First-principles data

crystal	space group	system	method	remark	result
BaLa	P-6m2	-	r²SCAN	-	mean density of states in a window of roughly ±0.2 eV centred on EF 1.921 states/eV per atom; ħω_p (directional average) 2.914 eV; unscreened plasma energy in the basal plane 2.888 eV; c-axis unscreened plasma energy 2.967 eV; mean ρ0 × λ over crystal directions 16.26 10⁻¹⁶ Ω m²; ρλ perpendicular to the c-axis 17.57 10⁻¹⁶ Ω m²
Heusler InAg₂Y	-	-	GGA-PBEsol	-	mean density of states in a window of roughly ±0.2 eV centred on EF 0.344 states/eV per atom; average electron speed at the Fermi level 7.281 10⁵ m/s; ħω_p (directional average) 4.886 eV; mean ρ0 × λ over crystal directions 15.30 10⁻¹⁶ Ω m²
rhombohedral InB₄N₄P	R3m	-	HSE06	-	mean density of states in a window of roughly ±0.2 eV centred on EF 0.095 states/eV per atom
trigonal In₃Pd₂	P3̄m1	ε = +2.4% along [0001], all other strain components zero	r²SCAN	-	mean density of states in a window of roughly ±0.2 eV centred on EF 0.279 states/eV per atom; applied uniaxial stress (σ > 0 for tension) 3.971 GPa
B2 VRu	Pm-3m	+1.5% biaxial strain in the (110) plane	r²SCAN	-	mean density of states in a window of roughly ±0.2 eV centred on EF 1.586 states/eV per atom; average electron speed at the Fermi level 3.056 10⁵ m/s; E_strain 7.163 meV per atom; average in-plane stress (σxx + σyy)/2 (tensile > 0) 5.514 GPa
orthorhombic In₄GaP₃Bi₂	Imm2	-	r2SCAN+SOC	-	mean density of states in a window of roughly ±0.2 eV centred on EF 0.038 states/eV per atom
tetragonal Bi₂GaAu₃	I4/mmm	in the unit cell of Au₃SnBi₂	HSE12s	doubtful	mean density of states in a window of roughly ±0.2 eV centred on EF 0.434 states/eV per atom
tetragonal CoHf₂	I4/mcm	-	BEEF-vdW	-	mean density of states in a window of roughly ±0.2 eV centred on EF 1.130 states/eV per atom
orthorhombic CuZnAu₄Cd₂Ba₂	C222	-	HSE06	doubtful	mean density of states in a window of roughly ±0.2 eV centred on EF 0.327 states/eV per atom
tetragonal GaInMg₂Ag₄	P4/mmm	-	HSE06	-	mean density of states in a window of roughly ±0.2 eV centred on EF 0.193 states/eV per atom
tetragonal Zn₃IrSc₄	P4/mmm	-	r²SCAN	-	mean density of states in a window of roughly ±0.2 eV centred on EF 0.621 states/eV per atom
Ni4Zn3Al	I4/mmm	-	HSE03	-	mean density of states in a window of roughly ±0.2 eV centred on EF 0.301 states/eV per atom
SnFe3Ge2	P6/mmm	-1.5% uniaxial strain along [11-20]	GGA-PBEsol	-	mean density of states in a window of roughly ±0.2 eV centred on EF 1.034 states/eV per atom; spin polarization near the Fermi level -65.74 %; largest local magnetic moment (spin contribution) 1.277 μB; E_strain 1.956 meV per atom; applied uniaxial stress (σ > 0 for tension) -2.922 GPa
cubic ZnCuNiMg	F4̄3m	-	GGA-PBEsol	-	mean density of states in a window of roughly ±0.2 eV centred on EF 0.411 states/eV per atom; average electron speed at the Fermi level 7.936 10⁵ m/s; GH 36.13 GPa; Young's modulus (Voigt–Reuss–Hill average) 98.22 GPa; elastic stiffness c11 126.7 GPa; elastic stiffness c12 111.0 GPa
trigonal In₃NiCu	P3m1	in the unit cell of PdNiIn₃	LDA	-	mean density of states in a window of roughly ±0.2 eV centred on EF 0.260 states/eV per atom
tetragonal CoMgGe	P4/nmm	under biaxial strain of +1.5% in the (001) plane	HISS	-	mean density of states in a window of roughly ±0.2 eV centred on EF 0.282 states/eV per atom; E_strain 4.265 meV per atom; average in-plane stress (σxx + σyy)/2 (tensile > 0) 3.042 GPa